Simulation summary

Sc4AsSe3 (space group Cmmm) by DFT-PBEsol (remark: without LO-TO splitting) -> top zone-centre optical mode 266 1/cm
SrPbHf2O6 (space group Imm2), -2% [001] uniaxial strain by DFT-r2SCAN -> longest Pb–neighbour distance in the first coordination sphere 2.614 Å, mean transverse normal strain 0.631 %